With PET-MAD-S 1.6 (machine-learned potential), we obtain for Zn<sub>Ag</sub> (next to 6 Ag and 6 Al) in Ag<sub>2</sub>Al<sub>5</sub>Ni [No. 160] (1 in 8) a substitution energy of 0.02 eV.

Calculations on Cu<sub>Rh</sub> in Ir<sub>2</sub>MoRh [No. 63] (1 in 8) with MACE-MPA-0 (machine-learned potential) yield a substitution energy of 0.96 eV.

Calculations on Al<sub>Y</sub> (site 2 of 2) in Gd<sub>3</sub>O<sub>6</sub>Y [No. 148] (1 in 4) with DFT (r2SCAN) yield a substitution energy of 2.59 eV.

Calculations on Zn<sub>Ga</sub> (site 1 of 2) in AlGa<sub>3</sub>N<sub>2</sub>P<sub>2</sub> [No. 38] (1 in 18) with hybrid DFT (HSE06) yield a substitution energy of 1.05 eV.

Calculations on P substituting for O (site 2 of 2) in La3BiO6 [R-3] (1 in 24) with DFT-PBEsol yield a substitution energy of 5.13 eV.

Calculations on Sn<sub>Te</sub> in beta-gallium telluride (1 in 16) with PBEsol+D3 (remark: doubtful: it includes the strain energy of another functional's geometry) yield a substitution energy of 1.67 eV.

Calculations on Zn<sub>In</sub> in InPSr [No. 156] (1 in 9) with PET-OMAD-S (machine-learned potential) yield a substitution energy of 0.50 eV.

With r2SCAN+D4, we obtain for Cl<sub>O</sub> in AlLa<sub>2</sub>OSr [No. 10] (1 in 6) a substitution energy of 3.75 eV.

With r2SCAN+D3(BJ), we obtain for Sn<sub>Ga</sub> (site 2 of 3) in Ga<sub>5</sub>InSb<sub>6</sub> [No. 3] (1 in 10) (remark: doubtful) a substitution energy of 0.98 eV.

Calculations on In substituting for Sn in ZrSnS3Se [Pmn21] (1 in 4) with HSE06+D3(BJ) (remark: doubtful: it includes the strain energy of another functional's geometry) yield a substitution energy of 0.71 eV.

Calculations on Mo substituting for Nb in NbS [P-3m1] (1 in 18) with hybrid DFT (HSE06) yield a substitution energy of 1.48 eV.

With hybrid DFT (HSE06), we obtain for I substituting for Te (next to 3 Mg and 1 Zn) in MgZn2SeTe2 [P3m1] (1 in 18) a substitution energy of 0.97 eV.

With DFT-PBEsol, we obtain for Co substituting for Cu in LaCuO2 [P63/mmc] (1 in 8) a substitution energy of 0.80 eV.

Calculations on In substituting for Al in LaYAgAl [P4mm] (1 in 8) with DFT-PBEsol yield a substitution energy of -0.23 eV.

Calculations on Ni<sub>Pd</sub> in Cu<sub>6</sub>PdPt [No. 123] (1 in 4) with r2SCAN+rVV10 (remark: doubtful: it includes the strain energy of another functional's geometry) yield a substitution energy of 0.65 eV.

Calculations on vanadium on the hafnium site in AsHfP [No. 129] (1 in 8) with DFT-PBEsol yield a substitution energy of 1.68 eV.

With MACE-MPA-0 (machine-learned potential), we obtain for Pb substituting for Ge (site 2 of 2) in BeZnGe2N4 [I-4] (1 in 10) a substitution energy of 2.88 eV.

With hybrid DFT (HSE06), we obtain for Pt substituting for Au (next to 4 Al, 1 Au and 5 Mn) in Mn2Au3Al [P4mm] (1 in 12) (remark: doubtful: it includes the strain energy of another functional's geometry) a substitution energy of -1.32 eV.

Calculations on Bi<sub>Sn</sub> in AgAu<sub>7</sub>In<sub>2</sub>Sn<sub>2</sub> [No. 12] (1 in 4) with DFT-PBEsol (remark: doubtful) yield a substitution energy of 0.27 eV.

Calculations on W<sub>Ta</sub> (site 1 of 2) in AsC<sub>2</sub>SnTa<sub>4</sub> [No. 187] (1 in 16) with PET-OMat-S (machine-learned potential) yield a substitution energy of 1.38 eV.

With DFT-PBEsol, we obtain for S<sub>N</sub> (site 2 of 2) in ditantalum nitride [No. 162] (1 in 9) a substitution energy of 3.08 eV.

Calculations on Sb<sub>Mg</sub> in pyrite-type magnesium peroxide (1 in 16) with AM05 (remark: doubtful: it includes the strain energy of another functional's geometry) yield a substitution energy of 6.35 eV.

Calculations on W<sub>Nb</sub> in CN<sub>3</sub>Nb<sub>2</sub>Ta<sub>6</sub> [No. 10] (1 in 4) with DFT-PBEsol yield a substitution energy of 1.13 eV.

Calculations on Pb<sub>Zr</sub> (site 1 of 4) in HfMoN<sub>6</sub>Zr<sub>4</sub> [No. 156] (1 in 16) with optB88-vdW (remark: doubtful: it includes the strain energy of another functional's geometry) yield a substitution energy of 5.83 eV.

Calculations on S<sub>C</sub> (next to 4 Nb and 2 V) in C<sub>5</sub>Nb<sub>4</sub>V [No. 12] (1 in 15) with MACE-MPA-0 (machine-learned potential) yield a substitution energy of -0.24 eV.

Calculations on Al<sub>Ni</sub> in NiPRh [No. 129] (1 in 8) with AM05 (remark: doubtful: it includes the strain energy of another functional's geometry) yield a substitution energy of 1.80 eV.

Calculations on P<sub>S</sub> (next to 2 In and 1 Sc) in InS<sub>3</sub>Sc [No. 9] (1 in 18) with rVV10 yield a substitution energy of 2.34 eV.

Calculations on O<sub>N</sub> in pyrite-type GeN<sub>2</sub> [No. 205] (1 in 16) with hybrid DFT (HSE06) (remark: doubtful: it includes the strain energy of another functional's geometry) yield a substitution energy of -0.56 eV.

With PET-OMat-S (machine-learned potential), we obtain for Pb<sub>Al</sub> (site 2 of 3) in AlGaP<sub>2</sub> [No. 5] (1 in 9) a substitution energy of 2.29 eV.

With PET-OMat-S (machine-learned potential), we obtain for Ti substituting for Ag in alpha-AgGaO2 [R-3m] (1 in 7) a substitution energy of -0.78 eV.

Calculations on P<sub>Se</sub> (next to 6 Pb) in Pb<sub>3</sub>S<sub>2</sub>Se<sub>2</sub>Sn [No. 25] (1 in 8) with r2SCAN+SOC (remark: doubtful: it includes the strain energy of another functional's geometry) yield a substitution energy of 1.77 eV.

Calculations on Zr<sub>Bi</sub> (site 1 of 2) in Bi<sub>2</sub>Ca<sub>2</sub>O<sub>7</sub> [No. 74] (1 in 8) with r2SCAN+D3(BJ) yield a substitution energy of -6.02 eV.